Calculated properties

| Compound | Symmetry | System | Functional | Remark | Result |
|---|---|---|---|---|---|
| Pt$_{6}$CuIn | #123 | neutral Pt-on-In antisite defect (Pt$_{In}$), supercell size: 32 atoms | PBEsol | doubtful: the average over energy may be far from the value at the Fermi level itself, and can even change the other way | density of states N(E) averaged over approximately E$_{F}$ ± 0.4 eV 0.879 states/eV per atom |
| TaSn2S4Se2 | P-3m1 | Ga substituting for Sn, 1 in 8 | r2SCAN+rVV10 | - | density of states N(E) averaged over approximately E$_{F}$ ± 0.4 eV 0.313 states/eV per atom |
| MgLaZn$_{2}$In | #22 | - | r²SCAN | - | density of states N(E) averaged over approximately E$_{F}$ ± 0.4 eV 0.498 states/eV per atom |
| Si$_{3}$GeSn$_{2}$ | #156 | neutral Si vacancy (V$_{Si}$) (site 6 of 6), supercell size: 36 atoms | HSE06 | doubtful: a label or description may not fit the structure that was computed | density of states N(E) averaged over approximately E$_{F}$ ± 0.4 eV 0.178 states/eV per atom |
| Y$_{3}$Ru$_{2}$Al$_{9}$ | #71 | neutral Al vacancy (V$_{Al}$) (8-fold site), supercell size: 28 atoms | HSEsol | doubtful: the average over energy may be far from the value at the Fermi level itself, and can even change the other way | density of states N(E) averaged over approximately E$_{F}$ ± 0.4 eV 0.405 states/eV per atom |
| Y$_{3}$Rh$_{2}$AuIn$_{3}$ | #157 | neutral Rh vacancy (V$_{Rh}$), supercell size: 27 atoms | SCAN+rVV10 | - | density of states N(E) averaged over approximately E$_{F}$ ± 0.4 eV 0.614 states/eV per atom |
| Ca$_{3}$Pt$_{2}$Ga$_{9}$ | #12 | Mg replacing Ca (Mg$_{Ca}$) (16-fold site), substitution level 1/6 | vdW-DF-C09 | - | density of states N(E) averaged over approximately E$_{F}$ ± 0.4 eV 0.309 states/eV per atom |
| Nb3WS8 | Cm | Ta substituting for Nb (site 2 of 3), 1 in 9 | GFN1-xTB (tight binding) | - | density of states N(E) averaged over approximately E$_{F}$ ± 0.4 eV 0.728 states/eV per atom |
| AuCu2AlS4 | I-42m | - | MS-PBEl | - | density of states N(E) averaged over approximately E$_{F}$ ± 0.4 eV 0.598 states/eV per atom |
| Ti4CrCN4 | C2/m | neutral Ti vacancy (next to 2 C and 4 N), 30-atom cell | r²SCAN | not the ground state; doubtful: the average over energy may be far from the value at the Fermi level itself, and can even change the other way | density of states N(E) averaged over approximately E$_{F}$ ± 0.4 eV 0.281 states/eV per atom |
| V$_{2}$Co$_{5}$Ni | #139 | - | PBEsol | - | density of states N(E) averaged over approximately E$_{F}$ ± 0.4 eV 0.949 states/eV per atom; spin polarization near the Fermi level -7.98 %; Hill shear modulus 154.6 GPa; Hill-averaged Young's modulus 387.6 GPa; largest on-site spin moment 0.269 Bohr magnetons; mixing enthalpy with respect to Pm$\bar{3}$m VCo$_{3}$ and Pm$\bar{3}$m VNi$_{3}$ -4.064 meV/atom |
| InAl$_{2}$C | #194 | Zn replacing In (Zn$_{In}$), substitution level 1/8 | r2SCAN+rVV10+SOC | - | density of states N(E) averaged over approximately E$_{F}$ ± 0.4 eV 0.169 states/eV per atom |